Calculated properties

Crystal  Symmetry  Case  Functional  Remark  Substitutional energy [eV]
Ti8C5  R-3m, #166  selenium atom occupying a carbon lattice site (SeC) (site 3 of 3), 1 out of 10  LAK  doubtful: it includes the strain energy of another functional's geometry  0.80
Ga5AlN3P3  P3m1  O substituting for N (next to 4 Ga), 1 in 12  DFT-r2SCAN  doubtful  -1.64
ordered Hf0.5Zr0.5SiO4  I-4m2, #119  aluminum atom occupying a silicon lattice site (AlSi) (site 2 of 2), 1 out of 6  SevenNet-l3i5 (machine-learned potential)  -  2.37
MgSnSTe  R3m, #160  selenium atom occupying a sulfur lattice site (SeS), 1 out of 13  MACE-MPA-0 (machine-learned potential)  -  0.09